First-principles data

According to HSE06, intermetallic SrLa [P-3m1] has a calculated band gap of 0.0 eV.

At the M06-SX level, W2S [P4/nmm] shows a calculated band gap of 0.0 eV.

At the HSE06 level, intermetallic Zr3Cu2 [I4/mmm] shows a calculated band gap of 0.0 eV.

At the LDA level, Mo [Im-3m] (+1% uniaxial strain along [110]) shows a calculated band gap of 0.0 eV. Experiment gives unstrained Mo (Im-3m) a band gap of 0 eV (a metal, no gap).

According to r²SCANh, LaBi2O4I [P4/mmm] has a calculated band gap of 2.1 eV.

According to CAM-B3LYP, ordered Hg0.75Mg0.25Se [R3m] has a calculated band gap of 2.8 eV.

According to r2SCAN, CuGa3As2Te2 [P-4m2] (+1% (110) biaxial strain) has a calculated band gap of 0.2 eV.

At the r2SCAN level, InGa6As5Sb2 [Imm2] (3 GPa) shows a calculated band gap of 0.4 eV.